DFT (r2SCAN) gives a UTcC2(001) slab [Pnma, no. 62] (16.4-Å-thick slab) an E_surf of 2.71 J/m^2.
HSEsol predicts that the (101) surface of AgTaO3 [P4/mbm] (9.6 Å film) has a calculated bandgap of 3.45 eV.